[scalar-relativistic Hartree-Fock] Si + Ni system (two neutral atoms in free space), lowest-energy state found, with respect to the isolated atoms (remark: not checked against measurements): E_int at R = 1.8 Å = 2.332 eV
[PBEsol ΔSCF on r2SCAN+rVV10 geometries] OH-terminated amorphous SiO2 (4.1 OH nm⁻²), Hf atom (in C3H8HfN; bonded to N, and to 4 O of the surface) of the adsorbed product of the step O-H* + (O)2Hf(NEtMe)2* → (O)3Hf(NEtMe)* + HNEtMe (earlier: Hf(NEtMe)4 binds at O-H and loses NEtMe as HNEtMe, then the grafted group loses NEtMe as HNEtMe to another O-H), adsorbed at a surface density of 0.69 × 10¹⁴ per cm² (remark: not checked against measurements; one small patch, and a learned potential made the glass; the surface is metastable, as it has a lower form; the product may have lower forms; less sure for a transition metal in a compound): Hf 4f7/2 BE shift (ref. Hf bound to 4 N in gaseous TEMAH) = 2.24 eV
[r2SCAN+rVV10] Cl/Si(111) at a coverage of one Cl on every top-layer Si atom, etch step (*Si)3SiCl + MeOH(g) → (*Si)3Si(OCH3) + HCl(g) (MeOH replacing Cl), simulation box with 1.15 nm² in-plane area (remark: not checked against measurements): pre-reaction adsorption energy (negative = favorable) = -0.22 eV, ΔE_rxn with reactants and products at infinite separation = 0.04 eV, relative energy of the adsorbed product state (separated reactants = 0) = -0.13 eV, energy required to desorb the volatile reaction product = 0.17 eV
[ωB97M-V//ωB97X-D3(BJ)] the gas-phase dissociation As(OMe)2⁻ → As(OMe)⁻ + OCH3 (remark: not checked against measurements): E_diss at 0 K = 3.07 eV